Calculated properties

Crystal, Space group, System, Theory, Remark, Result
one Ni atom on free-standing pristine monolayer 1T-ZrS2, -, at the transition state for passing through, r²SCAN+rVV10, -, perpendicular distance from the mid-plane of the sheet 0.35 Å; Bader charge of Ni 0.07 e; Hirshfeld-partitioned spin magnetization on Ni 0.00 μ_B; net spin moment 0 μ_B; nearest-neighbour Ni–S distance 2.12 Å; nearest-neighbour Ni–Zr distance 2.42 Å
organosilicate glass (SiCOH) with CH2 as a quarter of its bridges (modelled as Si32C16O48H32), -, "reaction Si-O + HF → Si-F + H-O of one molecule with one Si-O bond, at one 1.63 Å bond picked as typical, with the attacked Si bonded to 4 O, and the leaving O to 2 Si at an angle of 128° to the bond, with the molecule beside it, before it reacts", r²SCAN+rVV10, the glass is a bond-switching model, d(Si–O) between the attacked and leaving atoms 1.63 Å; distance from the molecule-derived F to the attacked Si site 3.06 Å; internuclear distance r from the transferred H to the F of the attacking molecule 0.95 Å; distance between the leaving O and the transferred H 3.55 Å
gas-phase dissociative electron attachment e⁻ + HfCl3(StBu) → HfCl3⁻ + StBu, -, -, B2GP-PLYP-D3(BJ)//ωB97X-D3(BJ), not checked against measurements, thermochemical onset at 0 K 2.76 eV
Au segregant at the N-terminated Cu(111)/TiN(111) coincidence interface, -, "areal solute density 1/0.66 nm⁻², commensurate 4:3 surface cells, θ = 30°, ε(TiN) = -2.4%, -2.4%", r2SCAN meta-GGA, "this method missed its lab check; an idealized interface, with no sites tried inside the TiN", "ΔW_sep per solute atom (Rice-Wang), solute on the Cu fracture surface, negative for embrittlement -0.64 eV; change in ideal work of separation per area, solute remaining on the Cu surface -0.15 J/m^2"
OH/4H-SiC(0001) (one OH on every first-layer Si), -, "reaction O-H* + MoF6 → O-MoF5* + HF, in-plane cell area 0.98 nm², pressure of the gas 10 Pa", transition-state theory on rev-vdW-DF2//r²SCAN+rVV10, this method missed its lab check on sticking probabilities; a higher saddle may lie on the way; an electron probably moves on adsorption; on the hexagonally stacked one of this polytype's two terraces, "Arrhenius parameter E_a for the rate constant from the adsorbed state at 250 °C 0.36 eV; log10 of the first-order rate constant for reaction of the adsorbed species, in s⁻¹, at 250 °C 6.5"
rock-salt TiN, "Fm-3m, cubic", W replacing Ti, r2SCAN meta-GGA, not checked against measurements, "relaxation volume 1.1 Å³; slope of the defect formation energy versus biaxial strain in the (001) plane (tensile positive) -31 meV/%; dE_f/dε (uniaxial stress ∥ [100], tensile ε > 0) -13 meV/%"
amorphous In-Ga oxide (In:Ga = 2:1), -, "O atom (bonded to 2 In and 1 Ga; 3.61 Å from the defect) at an O vacancy holding one H (charge +1; as H on metal; the missing O was bonded to 1 In and 2 Ga; nearest metals Ga at 2.1 Å, Ga at 2.5 Å, In at 3.1 Å, Ga at 3.2 Å and Ga at 3.6 Å)", r2SCAN meta-GGA, "not checked against measurements; a learned potential made the glass; without the cell's charged background, about 0.2 eV higher per unit of positive charge; with the core hole its sign may differ", "ΔE_B(O 1s, initial state) with respect to the pristine-film O average -0.23 eV; initial-state O 1s core-level shift (CLS) from the same atom's binding energy in the pristine structure -0.09 eV"
"unsupported orthorhombic SnO2(110) film (α-PbO2 type, Pbcn, 6 cation layers)", -, "orientation given in the axes of a 4.7 × 5.7 × 5.2 Å cell, both faces clean", r²SCAN+rVV10, not checked against measurements, surface energy (mean of both faces) 1.72 J/m^2; formation energy from the bulk rutile polymorph (P42/mnm) 388.2 meV per cation; energy of the parent bulk crystal relative to bulk rutile (P42/mnm) 41.3 meV per cation; absolute electrostatic potential energy difference between the vacuum regions on either side of the slab 0.00 eV
aqueous scission of the yttrium–oxygen bond in YF2(H2O)-OY(OH)2(H2O) (a molecular model for Y2O3) by HF in the presence of H3O⁺, -, "1 M pre-complexed etchant, +3 explicit H2O, new metal-ligand bond forms first", LC-ωPBE-D3(BJ)/SMD//B3LYP-D4, "this method missed its lab check; the metal has fewer neighbors than in many solids, so may react far more easily than its film; the metal may hold too few waters; ωB97M-V's barriers on metals are below measured ones; forms with a further bridge, which can be much lower, were left out", activation free energy at 25 °C (largest rise from the reactants or any earlier minimum) 38.1 kJ mol⁻¹; log10(k_Eyring/s⁻¹) per bond at 25 °C with 1 mol/L pre-associated etchant 6.1
silicon dangling bond back-bonded to three silicon atoms near the interface of SiO2 with Si(001) (model #3), -, "0.8 Å into the Si from interface 2, total charge -1, reaction: Si-H + H in a bond of the channel → bare Si + H2", HISS, one path at one site in one model; the bonds that change differ from those named; the same calculation in HSE06 missed its lab check, "energy of the transition state relative to the neutral dangling bond alone, H2 in the gas and an electron at the conduction edge of Si 1.19 eV"
gaseous SbO2⁻, -, "singlet, anion of: antimony dioxide", ωB97X-D3(BJ), -, "harm. freq. (mode 1/3, ascending) 278 cm⁻¹; harm. freq. (mode 2/3, ascending) 818 cm⁻¹; harm. freq. (mode 3/3, ascending) 829 cm⁻¹"
low-density a-InGaZnO4 model with ρ = 5.24 g·cm⁻³, -, "O atom (bonded to 2 Ga and 1 Zn; 3.86 Å from the defect) at an O vacancy holding two H (charge +2; as one H on metal and a hydroxyl; the missing O was bonded to 2 In and 2 Zn; nearest metals Zn at 1.9 Å, Zn at 2.0 Å, In at 2.3 Å, In at 2.7 Å and Ga at 3.5 Å)", LAK on r²SCAN geometries, such values missed their lab check; a learned potential made the glass, electric quadrupole coupling constant C_Q of the O-17 nucleus 5.35 MHz
the gas-phase reaction Pt(MeCp)2 → Pt(MeCp) + MeCp, -, -, CCSD(T)//PBE0-D3(BJ), not checked against measurements, bond dissociation enthalpy at 298 K 337.1 kJ mol⁻¹
"Cl–W pair (neutral atoms, isolated)", -, "lowest state identified, spin-unrestricted SCF", scalar-relativistic ωB97M-V, unlike r2SCAN's, net number of unpaired electrons at 1.4 Å 3; net number of unpaired electrons at 1.8 Å 3
quartz (SiO2), "P3221, trigonal", "P replacing O, spin-polarized, total moment 1 μB at charge state +2 and 2 μB at charge state +1, not the lowest-energy structure but a metastable one at charge state +1", HSE06 hybrid DFT, "it has rearranged away from the named sites; the carrier changes its orbital on the way; one vibration describes it poorly; such barriers missed their lab check, and real ones can be far lower", "classical barrier for electron capture at charge state +2 (configuration-coordinate diagram) 1.37 eV; Marcus electron-capture barrier, q = +2 0.89 eV"
amorphous Si3N4 surface with 4.3 NH2 nm⁻² and 4.3 NH nm⁻², -, "reaction N-[C4H8O]* + Hf(OtBu)4 → N-Hf(OtBu)3* + [C4H8O]OtBu* (Hf(OtBu)4 = tetrakis(tert-butoxo)hafnium) at a full inhibitor layer of butanal (bound by butanal → C4H8O*; 0.9 per nm²), A = 1.16 nm² per cell", ωB97M-V//r²SCAN+rVV10, not checked against measurements; a higher saddle may lie on the way; an unconfirmed saddle; its edge-sharing tetrahedra may be unusually reactive; one patch of a glass that a learned potential made; the slab has a lower form, apparent activation energy relative to the separated reactants 1.04 eV